Calculated properties

O vacancy with added H and F near the interface of monoclinic HfO2(001) on amorphous SiO2, 0.2 Å from interface 1 in m-HfO₂
functional: HISS
remark: one site in one model; a metastable level in HSE06; the same calculation in HSE06 missed its lab check
transition level above valence band of monoclinic HfO2 (+1/0): 2.06 eV